[DFT-PBEsol] (101) surface of α-cristobalite SiO2 with 4.9 Q³ silanols/nm², band of the Ru-C stretch of CH bonded to two C and Ru (one mode per cell) at the reacting site before the step O-Ru(C5H5)* + HCOOH → O-Ru(O2CH)* + CpH (earlier: RuCp2 binds at O-H and loses Cp as CpH), 1.6 nm² cell (remark: not checked against measurements; less sure, as it couples to atoms that were held): per-cell infrared absorption intensity for light polarized normal to the surface = 0.6 km/mol